ordered Si<sub>0.5</sub>Ge<sub>0.5</sub>ZrO<sub>4</sub> (Pmm2, #25), at p = 0.5 GPa by PBE+D3(BJ) → maximum distance from Zr to its first-shell neighbors 2.016 Å, volume change -0.650 %
HfZrCoP (P2<sub>1</sub>/m, #11), under uniaxial strain of -0.75% in the [100] direction by GGA-PBE → maximum distance from Zr to its first-shell neighbors 2.845 Å, average transverse strain 0.221 %
HfZrN (Cmmm, #65), -1.2% biaxial strain parallel to (100) by GGA-PBE → maximum distance from Zr to its first-shell neighbors 2.247 Å, out-of-plane strain normal to (100) 0.700 %
ordered Hf<sub>0.25</sub>Zr<sub>0.75</sub>O<sub>2</sub> (Pmm2, #25) by GGA-PBE → maximum distance from Zr to its first-shell neighbors 2.081 Å
ordered Zr<sub>0.5</sub>Ti<sub>0.5</sub>VN<sub>2</sub> (P2/m, #10), +2.4% biaxial strain parallel to (001) by r2SCAN meta-GGA (remark: doubtful) → maximum distance from Zr to its first-shell neighbors 2.218 Å, out-of-plane strain normal to (001) -1.841 %
ordered Hf<sub>0.5</sub>Zr<sub>0.25</sub>Ti<sub>0.25</sub>O<sub>2</sub> (Cmmm, #65), -1.2% biaxial strain parallel to (010) by GGA-PBEsol → maximum distance from Zr to its first-shell neighbors 2.081 Å, out-of-plane strain normal to (010) 0.520 %
ZrCl4 (P2/c), -1.2% biaxial strain in the (001) plane by PBE+D3(BJ) → maximum distance from Zr to its first-shell neighbors 2.674 Å, out-of-plane strain normal to (001) 0.650 %
HfZrTa2Se8 (P2/m), +3% biaxial strain in the (001) plane by r²SCAN+D3(BJ) → maximum distance from Zr to its first-shell neighbors 2.709 Å, out-of-plane strain normal to (001) -1.387 %